Calculated properties

When BaPd2Al5 in Immm is calculated with PBEsol, the bulk modulus is 77 GPa.
We ran r²SCAN on Al5In in P4/mmm (remark: doubtful) and found that its density of states within about 0.4 eV of the Fermi level is 0.367 states/eV per atom.